DFT results

Ba2Pt3 in C2/c by BEEF-vdW → density of states N(E) averaged over approximately E$_F$ ± 0.4 eV 0.378 states/eV per atom
cubic BaSrMgTaO$_6$ in F$\bar{4}$3m, neutral O-site vacancy (VO), 40 atoms/cell by TM → density of states N(E) averaged over approximately E$_F$ ± 0.4 eV 0.539 states/eV per atom